First-principles data

When the reaction O-H* + O-SiH2(NEt2)* → (O)2SiH2* + HNEt2 (later ligand exchange; following O-H* + SiH2(NEt2)2 → O-SiH2(NEt2)* + HNEt2; the grafted Si is bonded to one O of the surface) on Si(100)-(2×1) fully terminated by H–Si–Si–OH dimers, all oriented the same way along the row (simulation box cross-sectional area: 1.18 nm2) is calculated with r²SCAN+rVV10 (remark: its k-points omit Γ, so the gap may be too wide), the highest occupied level of the slab relative to the vacuum level before the reaction is -4.53 eV and the lowest unoccupied orbital energy of the unreacted slab on the vacuum scale is -2.99 eV.
We ran r²SCAN+rVV10 on the etch step (*Ge)3GeH + I(g) → (*Ge)3Ge• + HI(g) (I• taking H) on Ge(111):H (1 H per top Ge) (simulation box with 1.25 nm² in-plane area) (remark: its k-points omit Γ, so the gap may be too wide) and found that its highest occupied level of the slab relative to the vacuum level before reaction is -4.69 eV, its slab conduction band minimum (CBM) including surface states, relative to vacuum, before reaction is -3.20 eV, its highest occupied eigenvalue of the reacted slab, referenced to the vacuum level, with no gas-phase products present is -4.71 eV and its lowest unoccupied orbital energy ε$_{LUMO}$ of the slab relative to E$_{vac}$ (post-step, any volatile product removed) is -4.16 eV.
We ran r²SCAN+rVV10 on the etch step (*O)SiF(CH3)2 + HF(g) + H2O(g) → *OH + H2O(g) + SiF2(CH3)2(g) (HF breaking the last Si-O back bond, with H2O as the proton's relay) on (101)-oriented α-cristobalite SiO$_2$ with 4.9 single surface silanol groups per square nanometer (simulation box with 1.63 nm² in-plane area) and found that its highest occupied level of the slab relative to the vacuum level before reaction is -7.69 eV, its slab conduction band minimum (CBM) including surface states, relative to vacuum, before reaction is -1.24 eV, its highest occupied eigenvalue of the reacted slab, referenced to the vacuum level, with no gas-phase products present is -8.32 eV and its lowest unoccupied orbital energy ε$_{LUMO}$ of the slab relative to E$_{vac}$ (post-step, any volatile product removed) is -1.60 eV.
We ran r²SCAN+rVV10 on the reaction N-SiH2(NHtBu)* + NH2 → N-SiH(NHtBu)* + NH3 (hydrogen abstraction by a radical; following N-H* + SiH2(NHtBu)2 → N-SiH2(NHtBu)* + tBuNH2; the grafted Si is bonded to one NH of the surface) on β-Si$_3$N$_4$(0001) slab with 6.0 NH$_2$ and 6.0 NH surface sites per nm² (simulation box cross-sectional area: 1.50 nm2) and found that its position of the slab's highest filled level on the vacuum scale following the reaction and release of any volatile product is -4.03 eV, its lowest unoccupied orbital energy of the slab on the vacuum scale after the step, once any gaseous product has left is -1.82 eV and its μ$_{after}$ − μ$_{before}$ for the surface in this step (per cell, outward component, without any gaseous product) is -0.03 e Å.
We ran r²SCAN+rVV10 on the etch step (*Ge)2(*SiH)Ge• + CH3F(g) → (*Ge)2(*SiH)GeF + CH3(g) (the dangling bond taking F from CH3F) on Si$_{0.5}$Ge$_{0.5}$(100)-(2×1):H (one H per dimer atom) (simulation box with 1.22 nm² in-plane area) (remark: its k-points omit Γ, so the gap may be too wide; one random arrangement of the alloy) and found that its highest occupied level of the slab relative to the vacuum level before reaction is -5.01 eV, its slab conduction band minimum (CBM) including surface states, relative to vacuum, before reaction is -4.12 eV and its highest occupied eigenvalue of the reacted slab, referenced to the vacuum level, with no gas-phase products present is -5.38 eV.